DFT results

According to hybrid DFT (HSE06), the point defect As<sub>Mg</sub> in MgO has a shortest As–O bond length, q = -1 of 2.07 Å, a distance of the As atom from the lattice site, charge -1 of 0.63 Å, a shortest As–O bond length, q = -2 of 2.03 Å, a distance of the As atom from the lattice site, charge -2 of 0.75 Å, a shortest As–O bond length, q = -3 of 1.90 Å and a distance of the As atom from the lattice site, charge -3 of 1.05 Å. At the hybrid DFT (HSE06) level, the point defect As<sub>O</sub> in monoclinic Ga<sub>2</sub>O<sub>3</sub> (at the 4i position with 3 Ga nearest neighbours at 1.87 Å on average) shows a shortest As–O bond length, q = +5 of 1.78 Å, a distance of the As atom from the lattice site, charge +5 of 1.50 Å, a shortest As–O bond length, q = +1 of 1.92 Å, a distance of the As atom from the lattice site, charge +1 of 0.44 Å, a shortest As–Ga bond length, q = -1 of 2.23 Å and a distance of the As atom from the lattice site, charge -1 of 0.62 Å. According to hybrid DFT (HSE06), As on O's site in HfZrO4 in P21 (an ordered alloy, on the 2a site with 2 Zr + 1 Hf + 1 O neighbours at a mean 2.21 Å) has a shortest As–O bond length, q = +7 of 1.80 Å, a distance of the As atom from the lattice site, charge +7 of 1.76 Å, a shortest As–O bond length, q = +5 of 1.79 Å, a distance of the As atom from the lattice site, charge +5 of 1.56 Å, a shortest As–O bond length, q = +3 of 1.80 Å and a distance of the As atom from the lattice site, charge +3 of 1.01 Å. According to DD-RSH-CAM, the point defect As<sub>Hf</sub> in tetragonal HfO<sub>2</sub> in P4<sub>2</sub>/nmc (remark: this charge state isn't settled) has a shortest As–O bond length, q = +1 of 1.70 Å, a distance of the As atom from the lattice site, charge +1 of 0.00 Å, a shortest As–O bond length, q = -1 of 1.79 Å, a distance of the As atom from the lattice site, charge -1 of 0.51 Å, a shortest As–O bond length, q = -3 of 1.88 Å and a distance of the As atom from the lattice site, charge -3 of 0.98 Å. According to hybrid DFT (HSE06), the point defect As<sub>O</sub> in rhombohedral BaTiO<sub>3</sub> has a shortest As–O bond length, q = +5 of 1.87 Å, a distance of the As atom from the lattice site, charge +5 of 0.62 Å, a shortest As–O bond length, q = +3 of 1.81 Å, a distance of the As atom from the lattice site, charge +3 of 0.92 Å, a shortest As–O bond length, q = +1 of 1.93 Å and a distance of the As atom from the lattice site, charge +1 of 0.29 Å. According to DFT (r2SCAN), the point defect As<sub>Zr</sub> in orthorhombic ZrO<sub>2</sub> in Pca2<sub>1</sub> has a shortest As–O bond length, q = +1 of 1.80 Å, a distance of the As atom from the lattice site, charge +1 of 0.29 Å, a shortest As–O bond length, q = -1 of 1.84 Å and a distance of the As atom from the lattice site, charge -1 of 0.37 Å. According to DFT (r2SCAN), the point defect As<sub>Zn</sub> in rhombohedral ZnInGaO<sub>4</sub> in R3m (remark: this charge state isn't settled) has a shortest As–O bond length, q = +3 of 1.72 Å, a distance of the As atom from the lattice site, charge +3 of 0.03 Å, a shortest As–O bond length, q = +1 of 1.84 Å and a distance of the As atom from the lattice site, charge +1 of 0.10 Å. According to hybrid DFT (HSE06), the point defect As<sub>i</sub> in B-Ta<sub>2</sub>O<sub>5</sub> has a shortest As–O bond length, q = +5 of 1.79 Å, a shortest As–O bond length, q = +3 of 1.82 Å and a shortest As–O bond length, q = -1 of 2.02 Å. According to DD-RSH-CAM, As on O's site in YAG (Y3Al5O12) in Ia-3d has a shortest As–O bond length, q = +5 of 1.77 Å, a distance of the As atom from the lattice site, charge +5 of 1.30 Å, a shortest As–O bond length, q = +3 of 1.85 Å, a distance of the As atom from the lattice site, charge +3 of 1.41 Å, a shortest As–O bond length, q = +1 of 1.90 Å and a distance of the As atom from the lattice site, charge +1 of 0.68 Å. According to hybrid DFT (HSE06), the point defect As<sub>i</sub> in rhombohedral Pb<sub>2</sub>ZrTiO<sub>6</sub> in R3m has a shortest As–O bond length, q = +5 of 1.78 Å, a shortest As–O bond length, q = +3 of 1.77 Å, a shortest As–O bond length, q = +2 of 1.81 Å and a shortest As–O bond length, q = +1 of 1.85 Å. According to hybrid DFT (HSE06), the point defect As<sub>Hf</sub> in tetragonal HfSiO<sub>4</sub> in I4<sub>1</sub>/amd has a shortest As–O bond length, q = -2 of 2.15 Å, a distance of the As atom from the lattice site, charge -2 of 0.00 Å, a shortest As–O bond length, q = -3 of 2.12 Å and a distance of the As atom from the lattice site, charge -3 of 0.24 Å.